Computed values

non-crystalline Si0.57Al0.26Sr0.17OxNy (N/(N+O) = 0.08) / HSE06 hybrid DFT (remark: a learned potential made the glass) / computed gap with tail states 5.10 eV
amorphous As24Sb24Te29Se23 / r2SCAN with HSE06's shift (remark: a learned potential made the glass; this method failed a lab check: Tauc gap, between like materials) / computed Tauc gap 0.859 eV
non-crystalline SiO2-Ga2O3-In2O3-Al2O3 (21.7 mol% Ga2O3, 17.1 mol% In2O3 and 16.3 mol% Al2O3, balance SiO2) / r2SCAN with HSE06's shift (remark: a learned potential made the glass) / refractive index at 633 nm 1.765
non-crystalline Al0.57Hf0.22La0.21OxNy (N/(N+O) = 0.23) / r2SCAN meta-GGA (remark: a learned potential made the glass) / static dielectric constant 14.9
non-crystalline Si0.47C0.28N0.13H0.12 (mass density 2.690 g cm⁻³) / r2SCAN+rVV10 (remark: a learned potential made the glass) / Young's modulus 226 GPa / mean bond length 1.910 Å / formation energy -0.140 eV/atom / pressure -4.2 GPa
amorphous Zn42Sn31Ga22In5 oxide / r2SCAN meta-GGA (remark: a learned potential made the glass) / static dielectric constant 14.4
non-crystalline Ge14S22Te64 / r2SCAN+rVV10 (remark: a learned potential made the glass) / density 4.851 g/cm³ / Young's modulus 17.0 GPa / mean coordination 2.36 / mean bond length 2.584 Å / formation energy -0.0166 eV/atom
non-crystalline Ga2O3-ZnO-SnO2 (29.9 mol% Ga2O3 and 26 mol% SnO2, balance ZnO) / r2SCAN meta-GGA (remark: a learned potential made the glass) / static dielectric constant 12.2
amorphous Si60La40 oxide / r2SCAN with HSE06's shift (remark: a learned potential made the glass) / refractive index at 633 nm 1.758
amorphous Zn52Ga38Si10 oxide / r2SCAN with HSE06's shift (remark: a learned potential made the glass) / refractive index at 633 nm 1.888
non-crystalline SiOxNy (N/(N+O) = 0.34) / r2SCAN+rVV10 (remark: a learned potential made the glass) / density 2.489 g/cm³ / Young's modulus 116 GPa / mean coordination of the cations 3.98 / mean bond length 1.671 Å / formation energy -2.20 eV/atom
non-crystalline In0.4Zn0.32Sn0.28O1.48 / r2SCAN with HSE06's shift (remark: a learned potential made the glass) / refractive index at 633 nm 2.108